| Crystal | Theory | Remark | Result |
|---|---|---|---|
| Sc2C(01-11)/Pr2O2Te(102) interface | r2SCAN+rVV10 | this method failed a lab check: work of separation | work of separation 1.01 J/m² |
| Lu2O3(100)/BaSe3(001) interface | r2SCAN+rVV10 | - | work of separation 0.82 J/m²; shortest distance across 2.48 Å; interface dipole -0.34 eV |
| Gd2O3(110)/MgSc2S4(110) interface | r2SCAN+rVV10 | - | work of separation 1.26 J/m²; shortest distance across 1.89 Å; interface dipole -1.23 eV |
| LaZn5(0001)/Li2S(111) interface | r2SCAN+rVV10 | this method failed a lab check: work of separation | work of separation 0.59 J/m² |
| Cu3Au(111) on top of WB(110) | r2SCAN+rVV10 | - | work of separation 2.83 J/m²; work of adhesion (at most twice the metal's surface energy) 2.83 J/m²; spacing 1.84 Å |
| Sr3P2O8(0001)/CoF2(101) interface | r2SCAN+rVV10 | - | work of separation 0.51 J/m²; shortest distance across 2.63 Å; interface dipole -0.37 eV |
| La(001) on top of N-ended Ta2N(11−21) | r2SCAN+rVV10 | this method failed its lab check | work of separation 2.61 J/m²; work of adhesion (at most twice the metal's surface energy) 1.68 J/m²; contact angle 0 degrees |
| NaInS2(10-14)/CdZnTe2(100) [zincblende (110)] interface | r2SCAN+rVV10 | - | work of separation 0.28 J/m²; shortest distance across 2.72 Å; interface dipole -1.04 eV |
| two-layer HfGeTe4 | r2SCAN+rVV10 | this method failed a lab check: work of separation | work of separation 0.356 J/m² |
| PdGa(100)/LaNbO4(110) interface | r2SCAN+rVV10 | this method failed a lab check: work of separation | work of separation 0.80 J/m² |
| R3m GeTe(11-20) on F-43m AlSb(110) | r2SCAN+rVV10 | - | work of separation 0.95 J/m²; shortest distance across 2.68 Å; interface dipole 0.03 eV |
| Ni3Si(110)/SrP(10-10) interface | r2SCAN+rVV10 | this method failed a lab check: work of separation | work of separation 2.82 J/m² |
| tetragonal BaTiO3(100)/MgAl2Se4(0001) interface | r2SCAN+rVV10 | - | work of separation 0.31 J/m²; shortest distance across 3.13 Å; interface dipole 0.31 eV |
| Fm-3m Pd(100) on C2/c Li3TaO4(001) | r2SCAN+rVV10 | this method failed a lab check: work of separation | work of separation 1.15 J/m² |
| YB4(110)/Zr(10-10) interface | r2SCAN+rVV10 | - | work of separation 4.14 J/m²; shortest distance across 2.35 Å; contact potential 0.91 eV |
| I-42d ZnSnAs2(110) on Pm-3m UO3(110) | r2SCAN+rVV10 | - | work of separation 1.02 J/m²; shortest distance across 2.04 Å; interface dipole -0.33 eV |